DFT results

Formula & Symmetry & System & Theory & Remark & Surface formation energy [J m⁻²] \\
\hline
hexagonal AuZn5 & P-62m & (10-10) slab, slab thickness = 4.1 Å & DFT-HSE06 & doubtful: it includes the strain energy of another functional's geometry & 1.0 \\
orthorhombic MgCdSSe & Pmc2_1 & (010) slab, slab thickness = 14.4 Å & r2SCAN+D4 & - & 0.5 \\